DFT results

## W4Ru2CoCu (space group Amm2), under uniaxial strain of +2% in the [001] direction, other dimensions fixed
GGA-PBEsol results
remark: doubtful
strain energy per atom: 7.143 meV per atom

## Hg4Cd2SeTe5 (space group Cm)
Stillinger-Weber (force field) results
modulus of rigidity (Hill average): 17.03 GPa
VRH-averaged elastic modulus E: 45.25 GPa
polycrystalline Poisson's ratio ν (Hill average): 0.328
longitudinal sound speed in the polycrystalline material: 3.007 km s⁻¹
vt (polycrystal): 1.520 km s⁻¹
Debye temperature ΘD from the average sound velocity: 158.6 K